First-principles data

r2SCAN molecular dynamics run on amorphous HfO2 with 6.7 OH per nm², then with OH replaced by Cl at 1.7 per nm², recoil ejection of Hf from the surface, 0 K, 1.19 nm² cell, Hf kicked outward along the normal, 6 Hf-O and 1 Hf-Cl bonds to the surface, 3.57 Å below the topmost atom (remark: not checked against measurements; may be off, as the trajectory didn't conserve energy well; may be lower, as a weaker kick's trajectory was cut short; it passes close to another atom; a learned potential made the glass; from the kinematics of one elastic head-on hit from behind, so not a sputtering threshold) finished: minimum He projectile energy E_min for the threshold recoil = 144 eV, minimum Ne projectile energy E_min for the threshold recoil = 33.8 eV, minimum Ar projectile energy E_min for the threshold recoil = 20.7 eV, minimum Kr projectile energy E_min for the threshold recoil = 14.2 eV, minimum Xe projectile energy E_min for the threshold recoil = 12.6 eV, threshold electron energy for knock-on ejection = 624 keV
r2SCAN molecular dynamics run on initially clean asymmetric-dimer Si(100)-p(2×2) with H added to a coverage of 6.8 × 10¹⁴ atoms/cm², recoil ejection of H from the surface, momentum imparted along the outward normal to the topmost atom, H, held to the surface by 1 H-Si bond, 1.18 nm² surface cell at 0 K (remark: this method missed its lab check on differences between elements' cohesive energies; from the kinematics of one elastic head-on hit from behind, so not a sputtering threshold) finished: minimum He projectile energy E_min for the threshold recoil = 5.62 eV, minimum Ne projectile energy E_min for the threshold recoil = 19.9 eV, minimum Ar projectile energy E_min for the threshold recoil = 37.6 eV, minimum Kr projectile energy E_min for the threshold recoil = 76.9 eV, minimum Xe projectile energy E_min for the threshold recoil = 119 eV, threshold electron energy for knock-on ejection = 1.66 keV